Simulation summary

optB88-vdW on rev-vdW-DF2 geometries predicts that an ordered monolayer of the sulfonic acid C18H38O3S (R-SO3H → RSO3* + ½ H2, R = octadecyl) on bare Cu(100) (3.94 molecules per nm², 1 per cell) (remark: not checked against measurements) has an energy of reaction per attached molecule starting from the unfunctionalised substrate and the gas (negative if downhill) of -3.54 eV.

BEEF-vdW on rev-vdW-DF2 geometries gives an ordered monolayer of the phosphonic acid C8H19O3P (R-PO(OH)2 → RPO3H* + ½ H2, R = octyl) on bare Co(0001) (4.76 molecules per nm², 1 per cell) (remark: not checked against measurements) an energy of reaction per attached molecule starting from the unfunctionalised substrate and the gas (negative if downhill) of -1.72 eV and a work function Φ of the uncoated substrate of 5.14 eV.